Calculated properties

Substitutional Be on the O site (BeO) in tetragonal iridium dioxide (IrO2) [P4_2/mnm, No. 136] (Δμi ≤ 0 and vacancy E_f ≥ 0 as the only bounds on the rich limits, no limits from other compounds) was studied in optB86b-vdW on r2SCAN geometries (remark: not checked against measurements), where its Be impurity formation energy in the Ir-rich limit, referenced to bulk Be equals 0.53 eV and its Be impurity formation energy in the O-rich limit, referenced to bulk Be equals 1.95 eV.

the surface reaction CO2(a) → CO(a) + O(a) on the Si termination of tetragonal MoSi2(112) in the presence of 7.3 preadsorbed O atoms per nm² (lateral cell area: 1.24 nm²) was studied in rev-vdW-DF2 (remark: this method missed its lab check on clean surfaces' barriers; the layer has a lower arrangement that the search missed; the surface itself rearranges; counts from the reactant's rearranged layer; the top may be too high, as its layer is in a higher form than the reactant's; may include a further rebuilding of the surface; any barrier to entering the layer is left out; only an estimate, as no saddle converged), where its transition-state energy relative to the gas-phase reactant equals 0.16 eV.

the reaction CCHCHCO* → CHCHC* + CO* on Ir(100) was studied in optB88-vdW//rev-vdW-DF2 (remark: the same calculation in rev-vdW-DF2 missed its lab check), where its activation energy (Ea) relative to the adsorbed reactant state equals 0.82 eV.

Within r2SCAN on HSE06 geometries, the F-Li pair (F_i–Li_Zn) in monoclinic IGZO (InGaZnO4) [P2/m, No. 10] (Ga and Zn ordered in rows, charge +1, spin 3/2, about C1 symmetry, nucleus: Zn with 4 O at 1.94 to 1.98 Å, 4.22 Å from the atom with the most spin) (remark: the isotropic part lacks core polarization) is found to have an a_iso(⁶⁷Zn) of -7.88 MHz and a ⁶⁷Zn dipolar hyperfine coupling T (A∥ = a_iso + 2T) of 1.00 MHz.

Within r2SCAN with HSE06 band edges, substitutional Bi on the Mg site (BiMg) in normal spinel magnesium aluminum oxide (using elemental reference phases for the atomic chemical potentials) (remark: not checked against measurements) is found to have a formation energy with the Fermi level at midgap of 6.64 eV and a ground-state defect charge for EF − EV = Eg/2 of 1 e.

Within DD-PBE0 on HSE06 geometries, the Si-O pair (SiAl–ON) in wurtzite aluminum nitride (charge +1, spin 1/2, about Cs symmetry, nucleus: Si with 3 N at 1.78 Å, part of the defect and with the most spin) (remark: this charge is never the stable one; the isotropic part lacks core polarization) is found to have a ²⁹Si isotropic hyperfine coupling constant of -882 MHz and a ²⁹Si dipolar hyperfine coupling T (A∥ = a_iso + 2T) of -60.4 MHz.

a 3-atom Sn cluster on the β-Si3N4(10-10) surface terminated by 4.5 NH2 and 4.5 NH per nm² (unreacted with the surface) was studied in r2SCAN+rVV10 (remark: this method missed its lab check; may include a change of the surface itself), where its heaped or upright form energy, taken relative to the flat-lying form equals 0.08 eV.

An O atom (neighbours Ga at 1.88 Å (which has 4 O), Ga at 2.01 Å (5 O), In at 2.16 Å (5 O), In at 2.45 Å (5 O); 1.63 Å from the defect) at an O vacancy (charge +2; the missing O was bonded to 2 In and 1 Ga; nearest metals In at 2.1 Å, Ga at 2.2 Å, In at 2.5 Å, In at 2.9 Å and In at 3.1 Å) in amorphous In-Ga oxide (In:Ga = 1:2) was studied in DFT (r2SCAN) (remark: such values missed their lab check; a learned potential made the glass; includes a lasting rearrangement of the glass), where its ¹⁷O NMR quadrupolar coupling parameter C_Q equals 2.83 MHz and its EFG asymmetry parameter η equals 0.21.

CH3CHI adsorbed on Ru(0001) precovered with 1.3 PhEt per nm² (1.59 nm² cell, PhEt: ethylbenzene) was studied in rev-vdW-DF2 (remark: an adsorbed state may be short-lived), where its total net Bader charge summed over the adsorbate atoms equals -0.11 e, its Δφ on adsorption equals 0.01 eV and its ω_max of the adsorbate (harmonic) equals 3025 cm-1.

Within hybrid DFT (HSE06), the Zr-Si pair (ZrAl–SiAl) in corundum (aluminum oxide) (charge +1, spin 1/2, about C1 symmetry, nucleus: O with 1 Si at 1.69 Å, 2 Al at 1.90 to 2.17 Å and 1 Zr at 2.09 Å, 2.09 Å from the atom with the most spin) (remark: this charge is never the stable one) is found to have a l = 1 component of the spin population in the atom's PAW sphere of 0.015 electrons.

Substitutional Si on the P site (SiP) in hexagonal molybdenum phosphide (MoP) [P-6m2, No. 187] was studied in DFT (r2SCAN) (remark: not checked against measurements), where its defect formation energy of dissolved Si, chemical potentials fixed by bulk Si and bulk P equals 0.80 eV.

Within hybrid DFT (HSE06), interstitially incorporated O close to where an amorphous Al2O3 film meets bixbyite-phase In2O3(001) (2.7 Å into the amorphous Al2O3 from interface 2, bonded to 1 Al + 1 In + 1 O at charge +2, bonded to 3 Al at charge -2) (remark: one site in one model; the defect moves or rebonds away from this site; its depth differs with its charge; this method missed its lab check) is found to have a one third of the trace of the 17O hyperfine tensor A, atom with the most spin, charge state -1 of -30.8 MHz.

A freestanding [110]-oriented nanowire, 0.77 nm in diameter, of tetragonal Os2Al3 [I4/mmm, No. 139] (periodic Al9Os6 cell of 15 atoms, current parallel to the wire, at 300 K) was studied in PBEsol on rescaled r2SCAN geometries (remark: not checked against measurements), where its ballistic quantum conductance at ΔEF = -0.2 eV equals 5.56 G₀, its ballistic quantum conductance at ΔEF = -0.1 eV equals 6.04 G₀, its ballistic quantum conductance at ΔEF = +0.1 eV equals 4.39 G₀ and its ballistic quantum conductance at ΔEF = +0.2 eV equals 2.81 G₀.

Within DFT (r2SCAN), the Sn-Al pair (SnZn–AlZn) in wurtzite zinc(II) oxide (charge +1, Cs symmetry, local vibrational mode: the 6th highest of 7, in a phonon gap) (remark: the structure may be metastable in r2SCAN) is found to have a squared amplitude of the normalised mass-weighted eigenvector on one O atom at a distance of 1.76 Å from the defect Al of 0.04, a mode kinetic energy fraction on the 3rd-largest contributor of 3 nearby Zn atoms of 0.02 and an inclination to the c axis of the motion of the aluminum atom in the defect of 87 °.

Within DFT (r2SCAN), substitutional Na on the Ni site (NaNi) in cubic trinickel silicide (Ni3Si) [Pm-3m, No. 221] (remark: not checked against measurements) is found to have a defect formation energy of dissolved Na, chemical potentials fixed by bulk Na and bulk Ni of 3.09 eV.

Within r2SCAN+rVV10//rev-vdW-DF2, the reaction cyclo[CH(SiCl3)CHCHCHCH]* → (Cp)* + SiCl3* on Si-terminated HfSi(210) (axes b < c < a) (remark: not checked against measurements) is found to have a reaction energy at infinite separation of the adsorbed species of -2.04 eV.